Hf5SnSe12 (F222) was studied in AM05 (remark: doubtful: it includes the strain energy of another functional's geometry), where its SnSe2–HfSe2 mixing energy (Fdd2 endmembers as reference) equals 29.82 meV atom⁻¹.